* Hf$_{2}$PdAu$_{3}$(110) [P4mm], 4.9 Å thick: r²SCAN+rVV10+SOC D(E) averaged from about 0.2 eV below to about 0.2 eV above E$_{F}$ 0.653 states/eV per atom
* FeCo$_{8}$Ni$_{3}$ [P$\bar{3}$1m]: DFT (LDA) D(E) averaged from about 0.4 eV below to about 0.4 eV above E$_{F}$ 1.270 states/eV per atom, electron spin polarization in an energy window around E$_{F}$ -48.23 %, maximum atom-resolved spin moment 2.338 Bohr magnetons
* Na$_{2}$SVO$_{4}$F$_{3}$ [P$\bar{1}$], v$_{Na}^{0}$ defect (next to 2 F and 5 O), 44-site supercell: DFT-r2SCAN net spin magnetization integrated over the cell 7 Bohr magnetons, maximum atom-resolved spin moment 1.510 Bohr magnetons
* Mg$_{2}$HgSe$_{3}$(010) [Cc], 6.4 Å thick: DFT (LDA) E$_{vac}$ − E$_{CBM}$ 4.2 eV
* Pt$_{5}$Ag$_{6}$, thin (100)-oriented layer, t$_{film}$ ≈ 9 Å, surface ∥ parent {211}_cubic, outermost Pt → Au: HSE03 calculated energy band gap 0.0 eV
* PdIn [P213], (001) surface, 7.8 Å film: DFT (LDA) work function φ 4.5 eV
* LaIrGe(001) [P2$_{1}$3], 9.7 Å thick: r²SCAN+D3(BJ)-ATM work function φ 3.5 eV
* Na2InBiI6 [R3], Si substituting for Bi, 1 in 4: DFT-r2SCAN (remark: doubtful) energy of substitution 1.8 eV
* La5Pb3Se [P63/mcm], neutral Se-on-Pb antisite, 36-atom cell, from the pure elements: r²SCAN+SOC (remark: doubtful: it includes the strain energy of another functional's geometry) E$_{f}$ -1.4 eV
* Sr$_{6}$SeTe$_{5}$ [C2/m], Bi$_{Te}$ defect (site 1 of 3), 1 in every 15 substituted: DFT-PBEsol net spin magnetization integrated over the cell 0.998 Bohr magnetons, maximum atom-resolved spin moment 0.415 Bohr magnetons
* AmOCl(100) [P4/nmm], 3.9 Å thick: DFT-r2SCAN E$_{vac}$ − E$_{CBM}$ 4.6 eV
* Ag2ZnCl4 [I-4], Se substituting for Cl, 12.5% Se: DFT-r2SCAN (remark: doubtful) cell length c 10.93 Å
* YbZn11 [I41/amd]: PET-OMat-S (machine-learned potential) heat of formation -0.2 eV per atom
* NbNi$_{2}$Si$_{2}$(100) [I4/mmm], 3.6 Å thick: DFT-r2SCAN work function φ 4.6 eV
* Fe$_{2}$Co$_{3}$(0001) [R$\bar{3}$m], 4.0 Å thick: DFT (LDA) (remark: doubtful) magnetocrystalline anisotropy constant times film thickness, K·t (positive for an easy axis) 0.657 mJ/m²
* Pt$_{4}$AuCu(101) [P4/mmm], 10.7 Å thick: DFT-HSE06 work function φ 5.2 eV
* TiHg, thin (101)-oriented layer, thickness ≈ 14 Å, Cd substituted for the outermost Hg: DFT-HSE06 calculated energy band gap 0.0 eV
* InBi [P4/nmm], Te$_{Bi}$ defect, 1 in every 16 substituted: OFR2 D(E) averaged from about 0.4 eV below to about 0.4 eV above E$_{F}$ 0.335 states/eV per atom
* Ca$_{2}$MnSbO$_{6}$ [C2/m], Mn$_{Ca}^{0}$ defect, relative to the pure elements, supercell of 40 atoms: DFT-HSE06 (remark: not the ground state) E$_{f}$ 3.0 eV
* In$_{4}$PAsSb$_{2}$ [I$\bar{4}$2m], As$_{i}^{0}$ defect, 32-site supercell: DFT-r2SCAN largest host-atom relaxation distance 1.323 Å
* CdHg2STe2 [Imm2], (100) surface, 8.9 Å film: HISS+SOC calculated E$_{g}$ (direct) 1.372 eV
* BaLa2S4 [Cmcm], neutral S vacancy (next to 3 La), 28-atom cell, from the pure elements: r²SCAN+D4 E$_{f}$ 4.9 eV
* MnBiSe$_{2}$Br, thin (001)-oriented layer, ~13 Å thick: DFT-r2SCAN (remark: not the ground state) magnetization M 1.0 Bohr magnetons per atom
* WRh$_{3}$(100) [I4/mmm], 5.7 Å thick: DFT-HSE06 calculated energy band gap 0.0 eV